Calculated properties

| Formula | System | Functional | Remark | Infrared intensity I⊥ (per cell, field perpendicular to the surface plane) [km/mol] |
|---|---|---|---|---|
| Si(001)-2×1 with adsorbed H on all spectator sites | band of the Si-Cl stretch of Cl bonded to Si (mixed with the motion of the slab's own bonds; one mode per cell) at the reacting site before the step Cl* + H* → HCl(g) (with both atoms from the first of two neighbouring top atoms that aren't dimerised (SiH-Cl and GeH-H); each site atom also has an outer H), 2.4 nm² cell | DFT (PBEsol) | not checked against measurements | 21 |
| amorphous SiO2 with 4.1 OH per nm² | band of the umbrella of SiH3 bonded to O (one mode per cell) at the reacting site before the step O-H* + O-SiH3* → (O)2SiH2* + H2 (earlier: SiH3(NiPr2) binds at O-H and loses NiPr2 as HNiPr2), 1.5 nm² cell | r2SCAN+rVV10 | not checked against measurements; one small patch, and a learned potential made the glass | 69 |
| β-Si3N4(0001) with 6.0 NH2/nm² and 6.0 NH/nm² | band of the N-C stretch of CH3 bonded to N (mixed with the skeletal bend at N bonded to two C and Hf; the highest in wavenumber of 3 such; one mode per cell) at the reacting site after the step N-H* + Hf(NEtMe)4 → N-Hf(NEtMe)3* + HNEtMe, 1.5 nm² cell | rev-vdW-DF2 | not checked against measurements; the product may have lower forms | 1.4 |
| hydroxylated α-Al2O3(0001), with 15.3 bridging OH per nm² | band of the Mo-O stretch of O bonded to Al and Mo (mixed with the bend of OH bonded to two Al; one mode per cell) at the reacting site after the step O-H* + MoCl5 → O-MoCl4* + HCl, 1.4 nm² cell | r2SCAN+rVV10 | not checked against measurements; the product may have lower forms | 100 |
| H/Ge(110) (H-capped everywhere but the reacting site) | band of the bend of SiH bonded to two Cl and Ge (the lower in wavenumber of 2 such; one mode per cell) at the reacting site after the step SiH2Cl2(g) → SiHCl2* + H* (at two bonded surface atoms (bare Ge and bare Ge)), 1.4 nm² cell | r2SCAN+rVV10 | not checked against measurements; this method's intensities are noisy on Si and Ge, and weak ones by twofold or more; the product may have lower forms | 63 |